Simulation summary

According to harmonic transition-state theory on RPBE//rev-vdW-DF2, the dissociation of adsorbed BC into adsorbed B and C on the Si-terminated (111) surface of CoSi$_2$ (remark: the surface itself rearranges) has a log10 of the backward rate constant in site⁻¹ s⁻¹ at 300 °C and unit coverages of 8.6.
At the r²SCAN + T-matrix and Boltzmann transport level, substitutional P on the As site in cubic gallium monoarsenide (neutral, defect concentration 1 × 10²⁰ cm⁻³) (remark: this method missed its lab check) shows a κ$_L$ (300 K, defect mass perturbation only) of 38.5 W/(m K) and a κ$_{lat}$ at 300 K with the defect modeled as a pure force-constant perturbation of 41.6 W/(m K).
According to r²SCAN+rVV10, the reaction GaMe3 → GaMe2* + Me* (GaMe3 = trimethylgallium) on amorphous HfO2 with 6.7 OH per nm² (1.19 nm² cell) (remark: this method missed its lab check on barriers; one patch of a glass that a learned potential made) has a barrier height measured from the adsorbed state of 0.73 eV and an apparent barrier (transition state vs. separated reactants) of -0.44 eV.
According to optB88-vdW//rev-vdW-DF2, the reaction Cu(C2H5)* + H* → Cu* + C2H6* on Al-terminated θ-CuAl2(001) (remark: the same calculation in rev-vdW-DF2 missed its lab check; a lower minimum lies just before the saddle) has an energy barrier measured from the isolated adsorbed reactants of 0.75 eV.
According to HSE06, oxygen vacancy in 2:3:1 amorphous In-Ga-Zn oxide (In:Ga:Zn cation ratio) (mean over 4 sites with 2 In + 1 Ga + 1 Zn around the O site, Fermi level at the conduction band minimum, against ½O2) (remark: a learned potential made the glass; not checked against measurements) has a defect formation energy, q = +2 of 2.87 eV.
According to transition-state theory on ωB97M-V//r²SCAN+rVV10, HfCl4 adsorbed on OH-terminated amorphous Al$_2$O$_3$ (7.2 OH nm⁻²) (slab cell with a surface area of 1.11 nm²) (remark: not checked against measurements; includes a surface proton's move; one patch of a glass that a learned potential made; the slab has a lower form) has an E$_a$(molecular desorption, 250 °C) in the Arrhenius rate law of 2.69 eV, a log10 of the rate coefficient for molecular desorption in s⁻¹ at 150 °C of -13.8, a log10 of the rate coefficient for molecular desorption in s⁻¹ at 250 °C of -7.7, a log10 of the rate coefficient for molecular desorption in s⁻¹ at 350 °C of -3.5 and a log10 of the rate coefficient for molecular desorption in s⁻¹ at 450 °C of -0.5.
At the r²SCAN+rVV10//rev-vdW-DF2 level, the reaction Ir(MeCp)(cod)* + O* → Ir(MeCp)* + cyclo[CH(O)CH2CH2CHCHCH2CH2CH]* on Ir(211) (cod: 1,5-cyclooctadiene) (remark: this method puts whole depositions too far uphill) shows a Δ$_r$E for separately adsorbed species of -0.55 eV.
According to r2SCAN, an In atom (neighbours O at 2.08, 2.10, 2.13, 2.23 and 2.27 Å; nearest metal Ga at 3.04 Å; 2.17 Å from the defect) at an O vacancy (charge +1; the missing O was bonded to 3 In and 1 Zn; nearest metals Zn at 1.8 Å, In at 2.2 Å, In at 2.4 Å, In at 2.5 Å and Zn at 3.0 Å) in amorphous InGaZnO4 (remark: not checked against measurements; a learned potential made the glass; this method's Ga and In couplings were 30 to 70% too small in two measured radicals; the isotropic part lacks core polarization; this form is never the stable one in HSE06) has a ¹¹⁵In hyperfine tensor average (A$_{xx}$ + A$_{yy}$ + A$_{zz}$)/3 of 647 MHz, a principal value of A(¹¹⁵In) with the smallest magnitude of 603 MHz, an A$_{mid}$(¹¹⁵In) (hyperfine principal value of intermediate magnitude) of 610 MHz and an A$_{max}$(¹¹⁵In) (hyperfine principal value of largest magnitude) of 729 MHz.